Computed values

crystal  symmetry  system  method  lowest zone-centre optic mode frequency (negative when imaginary) [1/cm]
Pt6SiGe3  C2/m  +0.8% uniaxial strain along [100]  PET-OMAD-S (machine-learned potential)  53.40
CuSn  P6/mmm  -  r²SCAN  34.88